First-principles data

isolated neutral He–Y atom pair, lowest electronic state found, head-on collision, by centre-of-mass energy by scalar-relativistic CCSD(T) (remark: not checked against measurements) => distance of closest approach (at 1 eV) 1.840 Å, distance of closest approach (at 3 eV) 1.528 Å, distance of closest approach (at 10 eV) 1.223 Å, distance of closest approach (at 30 eV) 0.934 Å, distance of closest approach (at 100 eV) 0.646 Å, distance of closest approach (at 300 eV) 0.4394 Å
amorphous Ga-Zn oxide (Ga:Zn = 2:1), O atom (bonded to 3 Ga; 3.01 Å from the defect) at interstitial H (charge +1; as a hydroxyl; nearest metals Zn at 2.3 Å, Ga at 2.4 Å, Zn at 2.6 Å, Zn at 2.8 Å and Ga at 3.1 Å) by LAK on r2SCAN geometries (remark: such values missed their lab check; a learned potential made the glass) => quadrupole coupling C_Q of ¹⁷O 4.58 MHz
gas-phase reaction SiEt → Si + Et by r2SCAN-D4//PBE0-D3(BJ) => bond dissociation enthalpy at 298 K 258.6 kJ/mol
low-density amorphous InGaZnO<sub>4</sub> (5.53 g/cm³) with one O atom replaced by N, at an O site originally bonded to Zn at 1.82 Å, Ga at 1.90 Å, In at 2.21 Å, In at 2.49 Å by HSE06 (relaxed in HSE06) (remark: a learned potential made the glass; not checked against measurements, and a related check on crystals missed; one site in one model) => reaction energy of filling the O vacancy (negative if favourable) (from ½N2, charge 0 when empty and -1 when filled, Fermi level at the conduction band minimum) -0.36 eV, reaction energy of filling the O vacancy (negative if favourable) (from ½N2, charge +2 when empty and -1 when filled, Fermi level at the conduction band minimum) -0.83 eV
alpha-quartz SiO<sub>2</sub>, silver interstitial, net spin 1 μB at charge 0 and 0 μB at charge -1, in a metastable form at charge -1 by HSE06 (remark: one charge is never the lowest (negative U); such values missed their lab check) => emission width at 0 K (hole capture at charge -1) 0.64 eV
(101)[010] symmetric tilt grain boundary in C11b WSi2, pulled along its normal at 0 K with the lateral lattice held, 24-site bicrystal 3.2 Å across at its narrowest with boundaries 12 Å apart, 450 eV cutoff, strain counted from the clean bicrystal's length by r2SCAN => distance between the Si-Si neighbours that the load stretches most (at the highest stress) 2.51 Å, radius of the largest void, to the nearest nucleus (at the highest stress) 2.2 Å, largest lateral slip between neighbouring atoms (at the highest stress) 0.1 Å
In(OH<sub>2</sub>) + H channel of gas-phase InH(OH<sub>2</sub>) dissociation by B2GP-PLYP-D3(BJ)//ωB97X-D3(BJ) (remark: not checked against measurements) => bond dissociation energy at 0 K 2.50 eV
Al (Fm-3m), cleavage through a sheet of interstitial H in the (111) plane, 1.61 H per nm² or 1 per 9 primitive cells of the plane, neutral cell, cut between atomic planes 2.30 Å apart by RPBE on rescaled r2SCAN geometries (remark: not checked against measurements) => change in the rigid work of separation per H atom (from the pure crystal's) -0.45 eV, peak traction (in rigid separation, estimated at r2SCAN's peak opening) 10.1 GPa, relative change in the peak traction (from the pure crystal's, estimated at r2SCAN's peak opening) -7.5 %
otherwise clean InP(001)-2×4 with mixed dimers, reaction Cl* + H* → HCl(g) (recombinative desorption) at the two atoms of one dimer (In-Cl and P-H), 2.77 nm² cell by RPBE//r2SCAN+rVV10 (remark: r2SCAN+rVV10 missed its lab check on barriers; no saddle was found) => activation barrier 1.20 eV
metathesis reaction SiCl(CH<sub>3</sub>)<sub>3</sub> + AlH<sub>3</sub> → SiHCl(CH<sub>3</sub>)<sub>2</sub> + AlH<sub>2</sub>(CH<sub>3</sub>) in the gas phase by ωB97X-D3(BJ) => Si-H distance (new bond in the first product) 1.48 Å, Si-H Mayer bond order (new bond in the first product) 0.95, Hirshfeld charge on the Si in the first product 0.37 e, Al-C distance (new bond in the second product) 1.95 Å, Al-C Mayer bond order (new bond in the second product) 1.07, Hirshfeld charge on the Al in the second product 0.52 e
the reaction SiCl2F2* → SiCl2F* + F* on Si-terminated CoSi2(111) by r2SCAN+rVV10//rev-vdW-DF2 (remark: not checked against measurements) => reaction energy (each species adsorbed separately) -0.60 eV
gas-phase reaction H2O + Si(NH2)(OSiH3)3 → NH3 + Si(OH)(OSiH3)3, second reactant: a molecular model of an amino group on oxide; surface modeled: silicon oxynitride by PBE0-D3(BJ)//ωB97X-D3(BJ) (remark: not checked against measurements) => reaction enthalpy at 298 K -39.9 kJ/mol